## reaction Ru(EtCp)(dmpd)(g) + 2 (CH3)3CNH2(g) → Ru(s) + 10 C2H4(g) + 2 HCN(g), dmpd: 2,4-dimethylpentadienyl
r2SCAN+rVV10//rev-vdW-DF2 results
remark: this method missed its lab check, putting depositions too far uphill
reaction energy (electronic): 11.68 eV
ΔG_rxn (200 °C, each gas at 1 bar): 3.61 eV
ΔG_rxn (300 °C, each gas at 1 bar): 2.11 eV
ΔG_rxn (400 °C, each gas at 1 bar): 0.64 eV

## reaction 5/2 TiAl(s) + AlI3(g) → 7/4 TiAl2(s) + 3/4 TiI4(g)
rev-vdW-DF2 results
remark: this method missed its lab check, putting depositions too far uphill
reaction energy (electronic): -0.89 eV
ΔG_rxn (200 °C, each gas at 1 bar): -0.61 eV
ΔG_rxn (300 °C, each gas at 1 bar): -0.55 eV
ΔG_rxn (400 °C, each gas at 1 bar): -0.50 eV

## reaction MoO2F2(g) + 3 SiH4(g) → Mo(s) + SiF2(g) + 2 SiH3OH(g) + 2 H2(g)
RPBE//rev-vdW-DF2 results
remark: this method missed its lab check, putting depositions too far uphill
reaction energy (electronic): -1.17 eV
ΔG_rxn (200 °C, each gas at 1 bar): -1.77 eV
ΔG_rxn (300 °C, each gas at 1 bar): -1.92 eV
ΔG_rxn (400 °C, each gas at 1 bar): -2.08 eV

## reaction Ir(acac)3(g) + 21/2 O2(g) → Ir(s) + 9 CO2(g) + 6 CO(g) + 15/2 H2(g) + 3 H2O(g), acac: acetylacetonate
RPBE//rev-vdW-DF2 results
remark: this method missed its lab check, putting depositions too far uphill
reaction energy (electronic): -35.31 eV
ΔG_rxn (200 °C, each gas at 1 bar): -46.14 eV
ΔG_rxn (300 °C, each gas at 1 bar): -48.04 eV
ΔG_rxn (400 °C, each gas at 1 bar): -49.96 eV

## overall reaction TiF4(g) + 8 SiH3Cl(g) = TiSi2(s) + 4 SiCl2(g) + 2 SiF2(g) + 12 H2(g)
RPBE//rev-vdW-DF2 results
remark: this method missed its lab check, putting depositions too far uphill
reaction energy (electronic): 7.48 eV
ΔG_rxn (200 °C, each gas at 1 bar): 1.62 eV
ΔG_rxn (300 °C, each gas at 1 bar): 0.54 eV
ΔG_rxn (400 °C, each gas at 1 bar): -0.55 eV

## the reaction Rh(CH2CHCH2)(CO)2(g) → Rh(s) + 11/4 C(s) + CO2(g) + 5/4 CH4(g)
RPBE//rev-vdW-DF2 results
remark: this method missed its lab check, putting depositions too far uphill
reaction energy (electronic): -2.18 eV
ΔG_rxn (200 °C, each gas at 1 bar): -2.58 eV
ΔG_rxn (300 °C, each gas at 1 bar): -2.67 eV
ΔG_rxn (400 °C, each gas at 1 bar): -2.74 eV

## reaction 7/3 Al(CH3)3(g) + TiF4(g) → TiAl(s) + 4/3 AlF3(g) + 7/2 C2H6(g)
rev-vdW-DF2 results
remark: this method missed its lab check, putting depositions too far uphill
reaction energy (electronic): -2.28 eV
ΔG_rxn (200 °C, each gas at 1 bar): -2.14 eV
ΔG_rxn (300 °C, each gas at 1 bar): -2.16 eV
ΔG_rxn (400 °C, each gas at 1 bar): -2.17 eV

## reaction Rh(acac)(CO)2(g) + 19/4 O2(g) → Rh(s) + 3 CO2(g) + 4 CO(g) + 7/2 H2O(g), acac: acetylacetonate
optB88-vdW//rev-vdW-DF2 results
remark: this method missed its lab check, putting depositions too far uphill
reaction energy (electronic): -15.87 eV
ΔG_rxn (200 °C, each gas at 1 bar): -19.28 eV
ΔG_rxn (300 °C, each gas at 1 bar): -19.95 eV
ΔG_rxn (400 °C, each gas at 1 bar): -20.62 eV

## reaction Ti(CH3CH(CH3)O)4(g) + 3 Al(CH3CH(CH2)CH3)3(g) → Al3Ti(s) + 9 CH3C(CH2)CH3(g) + 4 CH3C(CH3)O(g) + 13/2 H2(g)
RPBE//rev-vdW-DF2 results
remark: this method missed its lab check, putting depositions too far uphill
reaction energy (electronic): 8.52 eV
ΔG_rxn (200 °C, each gas at 1 bar): -4.50 eV
ΔG_rxn (300 °C, each gas at 1 bar): -6.80 eV
ΔG_rxn (400 °C, each gas at 1 bar): -9.10 eV

## reaction Ir(EtCp)(cod)(g) + 1/2 Si2Cl6(g) + 4 H2(g) → IrSi(s) + cyclo[C(CHCH3)CHCHCHCH](g) + 2 C2H4(g) + C2H2(g) + 2 CH4(g) + 3 HCl(g), cod: 1,5-cyclooctadiene
rev-vdW-DF2 results
remark: this method missed its lab check, putting depositions too far uphill
reaction energy (electronic): 2.95 eV
ΔG_rxn (200 °C, each gas at 1 bar): -0.36 eV
ΔG_rxn (300 °C, each gas at 1 bar): -1.05 eV
ΔG_rxn (400 °C, each gas at 1 bar): -1.73 eV

## reaction 27 Mo(s) + Mo(PhMe)2(g) → 14 Mo2C(s) + 8 H2(g)
r2SCAN+rVV10//rev-vdW-DF2 results
remark: this method missed its lab check, putting depositions too far uphill
reaction energy (electronic): -7.05 eV
ΔG_rxn (200 °C, each gas at 1 bar): -12.98 eV
ΔG_rxn (300 °C, each gas at 1 bar): -13.78 eV
ΔG_rxn (400 °C, each gas at 1 bar): -14.62 eV

## overall reaction MoCl5(g) + (13/4) SiH2I2(g) = MoSi2(s) + (5/4) SiCl4(g) + (13/2) HI(g)
optB88-vdW//rev-vdW-DF2 results
remark: this method missed its lab check, putting depositions too far uphill
reaction energy (electronic): 0.01 eV
ΔG_rxn (200 °C, each gas at 1 bar): -1.96 eV
ΔG_rxn (300 °C, each gas at 1 bar): -2.31 eV
ΔG_rxn (400 °C, each gas at 1 bar): -2.67 eV

## the reaction Cu(acac)2(g) + 4 Al(CH3)3(g) → CuAl2(s) + 2 Al(acac)(CH3)2(g) + 8/3 CH3CCH(g) + 20/3 H2(g), acac: acetylacetonate
r2SCAN+rVV10//rev-vdW-DF2 results
remark: this method missed its lab check, putting depositions too far uphill
reaction energy (electronic): 2.63 eV
ΔG_rxn (200 °C, each gas at 1 bar): -1.36 eV
ΔG_rxn (300 °C, each gas at 1 bar): -1.97 eV
ΔG_rxn (400 °C, each gas at 1 bar): -2.59 eV

## reaction RuCl4(g) → 1/2 [RuCl4]2(g)
optB88-vdW//rev-vdW-DF2 results
remark: this method missed its lab check, putting depositions too far uphill
reaction energy (electronic): -0.55 eV
ΔG_rxn (200 °C, each gas at 1 bar): -0.12 eV
ΔG_rxn (300 °C, each gas at 1 bar): -0.04 eV
ΔG_rxn (400 °C, each gas at 1 bar): 0.04 eV

## reaction 2 Al(CH3CH(CH2)CH3)3(g) + Ni(Me-amd)2(g) → Ni(s) + 2 Al(CH3CH(CH2)CH3)2(Me-amd)(g) + 2 CH3C(CH2)CH3(g) + H2(g), Me-amd: N,N'-dimethylacetamidinate
r2SCAN+rVV10//rev-vdW-DF2 results
remark: this method missed its lab check, putting depositions too far uphill
reaction energy (electronic): -2.54 eV
ΔG_rxn (200 °C, each gas at 1 bar): -4.07 eV
ΔG_rxn (300 °C, each gas at 1 bar): -4.34 eV
ΔG_rxn (400 °C, each gas at 1 bar): -4.62 eV

## reaction Pt(CH3)3Cp(g) + 5/2 SiH2Cl2(g) → PtSi(s) + CpH(g) + 3/2 SiCl2(g) + 3/2 C2H4(g) + 5/2 H2(g) + 2 HCl(g)
RPBE//rev-vdW-DF2 results
remark: this method missed its lab check, putting depositions too far uphill
reaction energy (electronic): 2.20 eV
ΔG_rxn (200 °C, each gas at 1 bar): -1.30 eV
ΔG_rxn (300 °C, each gas at 1 bar): -1.93 eV
ΔG_rxn (400 °C, each gas at 1 bar): -2.57 eV

## the reaction 3 Rh(acac)(CO)2(g) + 4 SiH4(g) → Rh3Si4(s) + 3 CH3CCH(g) + 3 CH2CO(g) + 6 CO(g) + 13/2 H2(g) + 3 H2O(g), acac: acetylacetonate
optB88-vdW//rev-vdW-DF2 results
remark: this method missed its lab check, putting depositions too far uphill
reaction energy (electronic): 8.36 eV
ΔG_rxn (200 °C, each gas at 1 bar): -2.49 eV
ΔG_rxn (300 °C, each gas at 1 bar): -4.54 eV
ΔG_rxn (400 °C, each gas at 1 bar): -6.59 eV

## the reaction TaF5(g) + 13/4 SiH3N(CH3)2(g) → TaSi2(s) + 5/4 SiF4(g) + 13/4 CH3NCH2(g) + 13/2 H2(g)
rev-vdW-DF2 results
remark: this method missed its lab check, putting depositions too far uphill
reaction energy (electronic): 1.92 eV
ΔG_rxn (200 °C, each gas at 1 bar): -2.49 eV
ΔG_rxn (300 °C, each gas at 1 bar): -3.26 eV
ΔG_rxn (400 °C, each gas at 1 bar): -4.04 eV

## the reaction Ni(CH2CHCH2)Cp(g) + 1/2 Si2H6(g) → NiSi(s) + 8/5 CpH(g) + 17/10 H2(g)
optB88-vdW//rev-vdW-DF2 results
remark: this method missed its lab check, putting depositions too far uphill
reaction energy (electronic): -1.34 eV
ΔG_rxn (200 °C, each gas at 1 bar): -2.41 eV
ΔG_rxn (300 °C, each gas at 1 bar): -2.61 eV
ΔG_rxn (400 °C, each gas at 1 bar): -2.81 eV

## the reaction Ru(s) + Al(CH3)3(g) → RuAl(s) + 3/4 C(s) + 9/4 CH4(g)
RPBE//rev-vdW-DF2 results
remark: this method missed its lab check, putting depositions too far uphill
reaction energy (electronic): -2.41 eV
ΔG_rxn (200 °C, each gas at 1 bar): -2.74 eV
ΔG_rxn (300 °C, each gas at 1 bar): -2.81 eV
ΔG_rxn (400 °C, each gas at 1 bar): -2.88 eV

## reaction Ir(C2H4)2Cp(g) + AlCl3(g) + 2 H2(g) → IrAl(s) + CpH(g) + 2 C2H4(g) + 3 HCl(g)
rev-vdW-DF2 results
remark: this method missed its lab check, putting depositions too far uphill
reaction energy (electronic): 1.07 eV
ΔG_rxn (200 °C, each gas at 1 bar): -0.47 eV
ΔG_rxn (300 °C, each gas at 1 bar): -0.79 eV
ΔG_rxn (400 °C, each gas at 1 bar): -1.10 eV